DFT results

Within DFT (PBEsol), a neutral In vacancy in Al2 In1 Sb3 (Cm) (30-atom cell, from the pure elements) is found to have a defect formation energy of 2.41 eV.

A neutral S vacancy (next to 1 Si and 2 Sn) in S2 Se2 Si1 Sn1 (Pm) (24-atom cell, from the pure elements) was studied in LAK (remark: doubtful: it includes the strain energy of another functional's geometry), where its defect formation energy equals 1.59 eV.

Within DFT (PBE), a neutral As vacancy (site 3 of 3) in Ga2PAs (C2) (36-atom cell, from the pure elements) is found to have a defect formation energy of 3.11 eV.

Within MACE-MPA-0 (machine-learned potential), a neutral Ta vacancy in TaW (Cmmm) (32-atom cell, W-rich) is found to have a defect formation energy of 3.56 eV.

A neutral Pt vacancy in half-Heusler yttrium platinum bismuthide (24-atom cell, from the pure elements) was studied in DFT (PBE), where its defect formation energy equals 1.79 eV.

Within DFT (PBEsol), neutral antisite Ge on the C sublattice in C1 Ge1 Si2 (P6_3mc) (32-atom cell, from the pure elements) (remark: doubtful) is found to have a defect formation energy of 0.10 eV.

A neutral Ge vacancy (site 2 of 2) in As4 Ge3 (P31c) (28-atom cell, Ge-rich) was studied in DFT (PBEsol), where its defect formation energy equals 0.69 eV.

Within DFT (PBEsol), a neutral Fe-on-La antisite in La2FeAlO6 (R-3) (40-atom cell, from the pure elements) (remark: not the ground state; doubtful: it includes the strain energy of another functional's geometry) is found to have a defect formation energy of 10.18 eV.

Within PET-OMat-S (machine-learned potential), a neutral Se vacancy in stannite CuZn2InSe4 (32-atom cell, from the pure elements) is found to have a defect formation energy of 2.40 eV.

Within DFT (PBEsol), neutral antisite S on the Sb sublattice in cobalt antimony sulfide (CoSbS) (P2_13) (24-atom cell, from the pure elements) is found to have a defect formation energy of 0.42 eV.

Within PET-OMat-S (machine-learned potential), neutral interstitial In in Al1 In2 P3 (P3m1) (24-atom cell, from the pure elements) is found to have a defect formation energy of 3.36 eV.

A neutral Si vacancy in YAlSi (Cmcm) (36-atom cell, from the pure elements) was studied in DFT (PBE) (remark: doubtful: it includes the strain energy of another functional's geometry), where its defect formation energy equals 1.47 eV.

Within DFT (r2SCAN), a neutral Ge vacancy (site 1 of 5) in Ge5 Si3 (P3m1) (32-atom cell, Si-rich) is found to have a defect formation energy of 2.85 eV.

Within PET-OMat-S (machine-learned potential), neutral interstitial Ge in α-quartz germanium dioxide (27-atom cell, Ge-rich) is found to have a defect formation energy of 2.55 eV.

Within PBE+D3(BJ), a neutral Ti vacancy in Pt3 Se10 Ti2 (P-3m1) (45-atom cell, from the pure elements) is found to have a defect formation energy of 5.21 eV.

Within DFT (LDA), neutral interstitial H in FeB-type titanium monosilicide (32-atom cell, Si-rich) (remark: doubtful: it includes the strain energy of another functional's geometry) is found to have a defect formation energy of -0.24 eV.